| Compound | Space group | Method | Result |
|---|---|---|---|
| Cd₄SeS₃ | P4̄3m, cubic | DFT-r2SCAN | crystal density 4.934 g/cm^3; average distance from each atom to its closest neighbor 2.565 Å; a 5.947 Å; average distance between S and its 4 nearest neighbours 2.555 Å; average distance between Se and its 4 nearest neighbours 2.636 Å |
| Al3Zn | P63/mmc | DFT-PBEsol | crystal density 3.799 g/cm^3; average distance from each atom to its closest neighbor 2.777 Å; a 5.565 Å; unit-cell parameter c 4.769 Å; average distance between Al and its 12 nearest neighbours 2.829 Å; average distance between Zn and its 12 nearest neighbours 2.828 Å |